O2(ads) → 2 O(ads) on the Rh(111) surface with a preadsorbed MeCp coverage of 1.9 nm⁻² (1.57 nm² cell) was studied in harmonic transition-state theory on optB88-vdW//rev-vdW-DF2 (remark: the same calculation in rev-vdW-DF2 missed its lab check on clean surfaces' barriers; any barrier to entering the layer is left out), where its common logarithm of the reaction probability per surface collision from the gas phase at 300 °C, layer blocking not included equals 0.0.